compound & case & theory & remark & activation barrier (from the adsorbed state) [eV] & transition-state energy (relative to the separated reactants) [eV] \\
\hline
NH$_2$- and H-passivated Si(100)-(2×1) with one of each on every dimer and the NH$_2$ groups lined up on a single side of the row & reaction Si-H* + RuCp2 → Si-Ru(C5H5)* + CpH (RuCp2 = bis(cyclopentadienyl)ruthenium), 1.18 nm² periodic slab model & optB88-vdW//r2SCAN+rVV10 & r2SCAN+rVV10 missed its lab check on barriers & 2.11 & 1.33 \\
bare TiN(100) slab & reaction Hf(OtBu)4 → C16H35HfO4* + H* (by C-H scission, with the H going to the surface's N; Hf(OtBu)4 = tetrakis(tert-butoxo)hafnium), 1.78 nm² periodic slab model & RPBE//r2SCAN+rVV10 & r2SCAN+rVV10 missed its lab check on barriers & 1.48 & 3.24 \\